Computed values

Formula & Space group & Case & Method & Remark & Result \\
\hline
PdRhP(001) slab & Pnma & outermost layer Pd, subsurface P & r2SCAN & - & surface energy 1.47 J m-2 \\
rocksalt CdO(111) slab & - & outermost layer half a plane of O, subsurface Cd & r2SCAN & - & outward relaxation of surface O atoms relative to the slab center -0.29 angstrom \\
ZnRh4Hf2Mg(0001) slab & R-3m & outermost layer Rh, subsurface Hf & r2SCAN & - & work function Φ 4.28 eV \\
Hf2Hg & I4/mmm & (103) surface, ending in Hf2Hg over Hf2Hg & r2SCAN & - & surface energy 1.67 J m-2 \\
double perovskite TaYBa2O6 & Fm-3m & Pr incorporated on the Y sublattice (PrY), under the most favorable growth conditions for the defect & r2SCAN with HSE06 band edges & further charges may be stable; The perfect crystal gains by a distortion that a defect or a carrier set off in another calculation, so it is probably unstable at 0 K, and these numbers are for the undistorted form & formation energy at the VBM for charge state 0 0.24 eV \\
C2H5IN6PbS & P21/c & - & HSE06 & - & calculated Eg (1L) 3.90 eV \\
Ca2SrBaTe4(31-1) slab & P2/m & outermost layer SrCaTe2 (out of Ca2SrBaTe4), subsurface Ca2SrBaTe4, from the bulk band edges & HSE06 & - & ionisation energy 4.92 eV \\
bromellite (BeO) & - & B–B complex (BBe–BBe) & HSE06 & - & metastable ε(+2/+1) − Ev 6.81 eV; metastable Ec − ε(+2/+1) 2.76 eV; metastable ε(+1/0) − Ev 5.32 eV; metastable Ec − ε(+1/0) 4.26 eV; metastable ε(-2/-3) − Ev 8.05 eV; metastable Ec − ε(-2/-3) 1.53 eV \\
CoMoB & Pnma & dilute Mn solute & r2SCAN & it replaces Mo & solution energy E_sol at solute saturation 0.73 eV; volume change -1.9 Å³ per solute atom; solute magnetic moment 2.9 Bohr magnetons \\
FeNbGe(011) slab & Amm2 & outermost layer FeNbGe, subsurface Fe & r2SCAN & - & work function Φ 4.43 eV \\
arsenopyrite-type FeSbS & - & Fe vacancy (VFe) & r2SCAN with HSE06 band edges & further charges may be stable & zero-phonon line (ZPL) for hole capture at q = 0 0.73 eV; relaxation energy for hole capture in charge state 0 0.11 eV; mean phonon energy of the q → q + 1 hole-capture transition with q = 0 25 meV; lower limit on the Huang–Rhys factor for hole capture by a center of charge 0 4.3; classical hole capture barrier from the configuration coordinate diagram (initial charge 0) 0.87 eV; PL band maximum ħω_max for radiative capture of a VBM hole in charge state 0 0.62 eV \\
Rh2CaSi2 & I4/mmm & Rh and Si on each other's sites, charge: 0 & r2SCAN & - & defect formation energy E_form of a closely spaced antisite pair 3.60 eV \\
C20H10BF2N3S4 & P-1 & S vacancy (VS), 2i, frac. coords. 0.32 0.04 0.89, atomic μ fixed by the host's decomposition phases & r2SCAN+rVV10 with HSE06 band edges & further charges may be stable & formation energy with the Fermi level at midgap 3.50 eV \\
NiCaSiN(101) slab & P4/nmm & outermost layer Ca, subsurface Ni & r2SCAN & - & outward relaxation of surface Ca atoms relative to the slab center -0.24 angstrom \\
IrMnZrHf & F-43m & neutral Hf vacancy (VHf), Hf-rich conditions & r2SCAN & ends as Mn on Hf's site beside a vacancy of Mn & E_f 1.07 eV \\
rocksalt PbTe & - & Te on the Pb site (TePb), under the most favorable growth conditions for the defect & r2SCAN+rVV10 with HSE06 band edges & further charges may be stable & formation energy at the VBM for charge state +2 0.00 eV; formation energy at the VBM for charge state +1 0.48 eV; formation energy at the VBM for charge state 0 1.08 eV; formation energy at the VBM for charge state -1 1.67 eV; formation energy at the VBM for charge state -2 2.20 eV \\